a (010)-oriented ordered Ge2.5Si1.5C surface (Cm, No. 8) (3.7 Å thick film) was studied in LDA, where its E_vac − E_CBM equals 4.36 eV.